Simulation summary

## B2 ScAg(110) surface, 9.6 Å film
DFT-r2SCAN results
E_surf: 1.25 J/m^2

## ordered Hf₁.₅Zr₀.₅C [R3̄m], Nb_{Hf} center, 1 in 12
r2SCAN+SOC results
near-Fermi-level density of states (DOS, window half-width ≈ 0.4 eV): 0.543 states/eV per atom

## FeCo6Pd [P3m1], (11-20) surface, 5.0 Å film
DFT-HSE06 results
remark: doubtful: it includes the strain energy of another functional's geometry
E_surf: 1.59 J/m^2

## ZrCoSi [Pnma], Ge substituting for Si, 25% Ge
MVS results
near-Fermi-level density of states (DOS, window half-width ≈ 0.4 eV): 0.689 states/eV per atom

## Sc₄ZrRu₅(110) surface [P4/mmm], 9.0 Å film
v2-sregTM results
work function: 4.16 eV

## Cs₂CdS₂ [Ibam]
HISS results
calculated widest band gap in the vicinity of the Fermi level: 3.701 eV
calculated E_gap (HOMO-LUMO): 3.701 eV

## Nb₈Mo [I4/mmm]
DFT-PBEsol results
atomic volume: 17.2 Å3/atom

## silver aluminum selenide [P4̄m2]
rSCAN results
calculated E_g: 1.26 eV
measured: AgAlSe2 (chalcopyrite, I-42d): band gap = 2.55 eV

## Sc₅As₄Se [I4/m]
DFT (LDA) results
remark: doubtful: it includes the strain energy of another functional's geometry
E_f: -1.58 eV atom⁻¹

## Mg₂Cd₂Se₃Te(112̄0) surface [R3m], 4.3 Å film
DFT-PBEsol results
E_surf: 0.32 J/m^2

## molybdenum dinitride [P6̄m2]
DFT-HSE06 results
calculated E_g: 1.26 eV

## LaNiCuSi₂ [P4/nmm]
r2SCAN+rVV10 results
E_f: -0.71 eV atom⁻¹